Crystal, System, Method, Remark, Lower limit of log_10[R_uptake(Mo(110))/R_uptake(Si3N4)] at 550 °C, Upper end of the range of log10(rate on Mo(110) / rate on Si3N4) for uptake at 550 °C
adsorbate-free Mo(110) against non-crystalline Si3N4 with 4.3 NH2 and 4.3 NH per square nanometre, "initial uptake of MoCl5 after the inhibitor N,N-dimethylaniline (100 Pa; a full layer wherever it stays), precursor pressure at the surface 10 Pa", transition-state theory on optB88-vdW//r2SCAN+rVV10 (no better than guessing on published processes), "r2SCAN+rVV10 missed its lab check on sticking probabilities; first steps on ideal surfaces, not a film's selectivity; one patch of a glass that a learned potential made; the limits are for a further step that takes 1 s or no time; the slab has a lower form; this approach missed its lab check on selectivity; uptake on Mo(110) may be too high; uptake on Si3N4 may be too high", -3.6, 0.4